Simulation summary

formula	space group	functional	remark	energy of mixing from La2ScLuO6 and La2AlLuO6 in the Pm structure [meV/atom]
La₄ScAlLu₂O₁₂	Cm	PBEsol	doubtful: it includes the strain energy of another functional's geometry	6.953